Computed values

## SrLu₂O₄(0 0 1) (Cmcm)
r2SCAN meta-GGA results
surface energy per unit area: 1.25 J m-2

## α-VTeO₄(0 1 0) (P2₁/c)
r²SCAN+D4 results
surface energy per unit area: 0.56 J m-2

## LaBiAl₂O₆(1 3 0) (Cmc2₁)
r2SCAN meta-GGA results
surface energy per unit area: 1.35 J m-2

## Ca₆SnO₈(1 1 1) (Fm3̄m)
r2SCAN meta-GGA results
surface energy per unit area: 1.64 J m-2

## Sc₂ZrN₃(0 0 1) (I4/mmm)
r2SCAN meta-GGA results
surface energy per unit area: 1.55 J m-2

## LaThB₄C₂(0001) (R3̄m)
r2SCAN meta-GGA results
surface energy per unit area: 1.65 J m-2

## Ti3Re2AuHg (I4mm), (001) surface
r2SCAN meta-GGA results
surface energy per unit area: 1.12 J m-2

## VNiPt(0 1 3) (Imm2), no spin
r2SCAN meta-GGA results
surface energy per unit area: 2.51 J m-2

## Th₄Os₃(2 1 1) (I4̄3d)
r2SCAN meta-GGA results
surface energy per unit area: 1.30 J m-2

## ZnRh₂O₄(1 0 0) (Fd3̄m)
r2SCAN meta-GGA results
remark: may be polar
surface energy per unit area: 1.91 J m-2

## Ge₄TeSe₃(3 1 0) (Pmn2₁)
r²SCAN+rVV10 results
surface energy per unit area: 0.34 J m-2

## CrRu₃(101̄2) (P6₃/mmc)
r2SCAN meta-GGA results
surface energy per unit area: 2.80 J m-2

## Ba₂O(011̄2) (P3̄m1)
r²SCAN+rVV10 results
surface energy per unit area: 0.50 J m-2

## LuPd3 (Pm-3m), (221) surface
r²SCAN+rVV10 results
surface energy per unit area: 2.05 J m-2

## Cs₄Rb₈Cu₁₂SbO₄(AsO₄)₇(101̄1) (R3m)
r2SCAN meta-GGA results
surface energy per unit area: 0.37 J m-2

## ZrPtSi(1 0 0) (F4̄3m)
r2SCAN meta-GGA results
surface energy per unit area: 2.03 J m-2

## Li₂MgO₂(1 1 2) (Ibca)
r2SCAN meta-GGA results
surface energy per unit area: 1.31 J m-2

## CuAl₂PN₄(1 0 1) (I4̄2m)
r2SCAN meta-GGA results
remark: may be polar
surface energy per unit area: 2.59 J m-2

## BaLaAlO4 (P212121), (110) surface
r2SCAN meta-GGA results
surface energy per unit area: 1.17 J m-2

## half-Heusler TaCoSn(1 1 1), no spin
DFT (PBEsol) results
remark: may be polar
surface energy per unit area: 2.34 J m-2

## V3WRe4OsAl (I4/mmm), (114) surface
r2SCAN meta-GGA results
surface energy per unit area: 3.60 J m-2

## HgBeTe2 (I-42d), (001) surface
r²SCAN+rVV10 results
surface energy per unit area: 0.43 J m-2

## KWO₃(1 1 1) (Pn3̄)
r2SCAN meta-GGA results
surface energy per unit area: 0.66 J m-2

## Zr30BeIn4CBi18 (P31m), (10-12) surface
r2SCAN meta-GGA results
surface energy per unit area: 1.21 J m-2